First-principles data

When a recoiling Si atom in Si (Fd-3m) (bonded to 4 Si, 144-atom cell at 0 K, kicked along [1 0.31 -0.38], 56° from pointing at a bonded neighbour, on a line that passes 0.2 Å from the Si atom 4.5 Å ahead) is calculated with r²SCAN molecular dynamics, the maximum displacement of the primary knock-on atom after a recoil of 17.2 eV is 4.70 Å.
We ran LC-ωPBE-D3(BJ)/SMD//B3LYP-D4 on the aqueous cleavage of the Si-Si bond of Si(AsH2)(SiH3)(OH)-SiH3 (a cluster model of silicon with arsenic) by F⁻ (3 further explicit waters, etchant at 1 mol/L, an alternative to the lowest path found, associative path) (remark: this method missed its lab check) and found that its free energy of activation ΔG_act (25 °C, max. rise from reactants or any prior minimum) is 92.3 kJ/mol.
When rearranged bare β-Ga2O3(010) after 2-for-1 replacement of oxygen by fluorine (7.3 O replaced per nm²) (surface unit cell of 1.37 nm²) is calculated with HSE06//r²SCAN+rVV10 (remark: a rebuilt layer, which a real surface needn't reach), the valence band maximum of the slab's upper half relative to vacuum is -9.80 eV and the lowest unoccupied state in the upper half of the slab, referenced to the vacuum level is -4.07 eV.
We ran DFT (r2SCAN) on Mo (Im-3m, No. 229) (fully relaxed (112)[11-1] shear deformation) (remark: past the first instability in r2SCAN) and found that its separation of the neighboring molybdenum atoms pulled apart most when sheared to 28% strain is 3.173 Å, its separation of the neighboring molybdenum atoms pulled apart most when sheared to 31.5% strain is 3.232 Å, its separation of the neighboring molybdenum atoms pulled apart most when sheared to 35% strain is 3.293 Å, its separation of the neighboring molybdenum atoms pulled apart most when sheared to 38.5% strain is 3.358 Å and its separation of the neighboring molybdenum atoms pulled apart most when sheared to 42% strain is 3.453 Å.
We ran PBEsol on r²SCAN+rVV10 geometries on an unsupported (101) nanosheet comprising 8 cationic layers of orthorhombic Pca21-HfO2 (polar c axis, 3 O replaced with F (2 F per O) on each face of a 36 Å² surface cell) (remark: not checked against measurements; it may have no barrier to the lower form; only metastable) and found that its E_vac(P+ face) − E_vac(P− face) is -1.45 eV.
When the gas-phase reaction Ge(acnac)2 → Ge(acnac) + acnac (acnac: 4-methylamino-3-penten-2-onato) is calculated with a collision-limit estimate on PBE0-D3(BJ) (remark: not checked against measurements), the log10 of an upper bound on the high-pressure rate constant in s⁻¹ at 200 °C is -10.2, the log10 of an upper bound on the high-pressure rate constant in s⁻¹ at 300 °C is -4.7 and the log10 of an upper bound on the high-pressure rate constant in s⁻¹ at 400 °C is -0.9.
When an excess Ru atom in non-crystalline HfSiO4 (charge state q = +3, lowest-energy site per supercell, averaged over supercells) is calculated with DFT (r2SCAN) (remark: a learned potential made the glass), the q_Bader(Ru) is 1.55 e and the total magnetisation is 1.7 μB.
We ran HSE06-D3//r²SCAN+rVV10 on SiMe4 adsorbed on hydroxylated rutile SnO2(110), with 4.7 terminal OH and 4.7 bridging OH per nm² (0.78 intact molecules per nm²) (remark: not checked against measurements; depends on the slab's thickness) and found that its Ead (negative values indicate attraction to the surface) is -0.50 eV.
When randomly placed O atoms on N sites in Ta2N (P-3m1) (12.1 per 100 lattice sites, or 36% of the N sites, atoms at rest, averaged over directions) is calculated with PBEsol + Kubo-Greenwood (remark: not checked against measurements; the extrapolation to zero broadening is over 20% unsure; a cell changed shape, which a film might not allow), the residual resistivity ρ0 is 19.4 micro-ohm cm and the ρ_res/c (c = defect concentration) is 1.6 μΩ cm per % of sites.
When a freestanding (111) thin film (t = 1.23 nm) of CoSi2 (Fm-3m, No. 225) (atomic layers: 12, termination: Si on Co (both surfaces), as-cut outer layer spacing: 0.77 Å, adsorbate: N (ordered, top surface), coverage: 8.2 atoms/nm²) is calculated with PBEsol on rescaled r²SCAN geometries, the density of states at the Fermi energy per conductor atom is 0.488 states/(eV atom).
When the CH2CHCHCCH2–NiSi(010) adsorption system (nickel/silicon surface termination, Miller indices in the b < a < c setting) is calculated with rev-vdW-DF2 (remark: this method missed its lab check on binding energies), the adsorption Gibbs free energy ΔG_ads(T, p) at T = 200 °C and p = 10 Pa, harmonic approximation is -1.81 eV, the adsorption Gibbs free energy ΔG_ads(T, p) at T = 300 °C and p = 10 Pa, harmonic approximation is -1.49 eV and the adsorption Gibbs free energy ΔG_ads(T, p) at T = 400 °C and p = 10 Pa, harmonic approximation is -1.17 eV.
When CHCC(C)CHCHC adsorbed on the Ir(211) surface is calculated with RPBE//rev-vdW-DF2 (remark: the same calculation in rev-vdW-DF2 missed its lab check), the formation energy (reference species: CH4(g), H2(g)) is 9.33 eV.
We ran DFT (r2SCAN) on Si substituting for Ru at the Σ5 (210)[001] symmetric tilt grain boundary in CsCl-type RuAl (0.84 solute atoms per nm²) (remark: not checked against measurements) and found that its minimum E_seg with respect to an equivalent bulk RuAl site (negative if bound) is -2.33 eV.
We ran rev-vdW-DF2//r²SCAN+rVV10 on B2H6/fluorinated α-Al2O3(0001) (15.3 bridging F nm⁻²) (0.73 intact molecules per nm²) (remark: not checked against measurements) and found that its Ead (negative values indicate attraction to the surface) is -0.20 eV.
We ran LAK ΔSCF on r²SCAN geometries on an O atom (of a hydroxyl; neighbours Zn at 1.97 Å (which has 4 O), Zn at 2.18 Å (4 O), In at 2.20 Å (6 O); H at 0.974 Å; 0.97 Å from the defect) at interstitial H (charge -1; as a hydroxyl; nearest metals Zn at 2.5 Å, Zn at 2.6 Å, In at 2.7 Å, Ga at 3.0 Å and Zn at 3.0 Å) in amorphous phase of In-Ga-Zn-O with 1:3:6 cation stoichiometry (remark: a learned potential made the glass; it may ionize in a larger cell; metals trap two of the electrons, and in HSE06 such forms are almost never as stable as charge +1; includes a lasting rearrangement of the glass; without the cell's charged background, about 0.2 eV higher per unit of positive charge) and found that its O 1s chemical shift in binding energy, referenced to the average of all O sites in the defect-free film is 1.31 eV.
We ran hybrid DFT (HSE06) on an N dangling bond (backed by two Si) near the interface of Si3N4 on the polar faces of Al0.25Ga0.75N (3.4 Å from the N-face Al0.25Ga0.75N (000-1) interface (interface 2) into the amorphous Si3N4) (remark: one site in one model; the defect moves or rebonds away from this site) and found that its M_tot (spin) for charge state +1 is 0.00 μB, its shortest interatomic distance from the N atom to a bonded neighbor, N, charge state +1 is 1.527 Å and its IAO partial charge on N (charge state +1) is -0.70 e.
We ran RPBE on r²SCAN geometries on Cu on Ti's site in amorphous TiB2 (mean over sites) (remark: not checked against measurements; a learned potential made the glass; sites were chosen for an easy hop of the host's atom) and found that its ΔE‡ for the hop into a neighboring Ti vacancy is 0.47 eV.
When a periodic (110) heterostructure of alternating SrTiO3 and CaHfO3 perovskite layers (1 and 1 cation planes in turn, stress-free, space group Ccc2, pseudocubic axes a ≤ b, single domain at 0 K and fixed strain) is calculated with DFT-PBEsol (remark: the same calculation in r2SCAN+rVV10 missed its lab check; the cell is polar, so this may be a frozen ferroelectric's response; omits the quantum motion that keeps real SrTiO3 non-polar), the dielectric constant perpendicular to the layers from a finite difference between ±1 MV/cm is 46.8, the P(1 MV/cm) − P(0) normal to the layers is 4.06 μC/cm2 and the energy storage density at 1 MV/cm perpendicular to the layers is 2.02 J/cm³.
We ran optB88-vdW//r²SCAN+rVV10 on the reaction [C5H7O2]* + Ru(cymene)(chd) → [C5H7O2]Ru(cymene)* + chd (Ru(cymene)(chd) = (1,3-cyclohexadiene)(p-cymene)ruthenium) at a full inhibitor layer of acetylacetone (enol) (bound by Hacac → C5H7O2* + ½ H2; 2.5 per nm²), less one molecule per cell, on clean Ru(0001) surface (1.57 nm² surface unit cell) (remark: not checked against measurements; from a constrained structure, not a true saddle; the true top may be higher) and found that its saddle-point energy relative to the isolated reactants is 0.27 eV and its ETS − EIS, with the adsorbed state as initial state (IS) is 1.45 eV.
We ran HISS on a Sn substitutional on Ga paired with an O-site vacancy in GaInO4Zn (P2/m, No. 10) (ordered-cation cell, O site, neighbours 1 Ga + 3 In, d_avg = 2.15 Å, M = 0 μB (q = +3), M = 1 μB (q = +2), metastable at q = +2) (remark: one charge is never the lowest (negative U); the pair isn't bound at some charges; this method missed its lab check) and found that its (3+/2+) defect level above the top of the valence band is 2.29 eV and its (3+/2+) defect level below the bottom of the conduction band is 1.75 eV.
When gaseous ZrF(NMe2) (name: (dimethylamido)fluorozirconium) is calculated with B2GP-PLYP-D3(BJ)//ωB97X-D3(BJ) (remark: the singlet is spin-contaminated, so the true gap may differ much; a ground state's spin is unsure), the singlet–triplet electronic energy gap (ES − ET) is 0.04 eV.
We ran r²SCAN on HSE06 geometries on a Ge substitutional on In paired with a N substitutional on O in cubic In2O3 (charge +3, spin 1/2, on the In site with 6 O at a mean 2.19 Å, about C1 symmetry, nucleus: In with 6 O at 2.11 to 2.33 Å, 3.19 Å from the atom with the most spin) (remark: the isotropic part lacks core polarization) and found that its Fermi contact hyperfine parameter a of ¹¹⁵In is 42.9 MHz and its anisotropic ¹¹⁵In hyperfine interaction constant b (A∥ = a + 2b) is 5.81 MHz.
We ran ωB97M-V//r²SCAN+rVV10 on the ligand transfer F* + Hhfac → hfac* + HF, which hands hfac to a top Al atom (originally bonded to 5 F) on non-crystalline AlF3 (surface unit cell of 1.39 nm²) (remark: not checked against measurements; one site of one small amorphous model) and found that its pre-reaction adsorption energy, negative for a bound state is -1.69 eV, its reaction energy before product desorption, relative to the separated reactants is -0.17 eV and its reaction energy from the separated reactants to the separated products, in the surface's lowest form found is -0.45 eV.
We ran transition-state theory on CCSD(T)//PBE0-D3(BJ) on the gas-phase reaction Mg(OEt)2 + NH3 → Mg(NH2)(OEt) + EtOH (remark: not checked against measurements; the saddle lies below the separated products; the reactants first form a complex; the barrier from the reactants' complex may be much higher) and found that its log10(k_obs/s⁻¹) under pseudo-first-order conditions, 100 Pa co-reactant, 200 °C is 1.8, its log10(k_obs/s⁻¹) under pseudo-first-order conditions, 100 Pa co-reactant, 300 °C is 3.0 and its log10(k_obs/s⁻¹) under pseudo-first-order conditions, 100 Pa co-reactant, 400 °C is 3.9.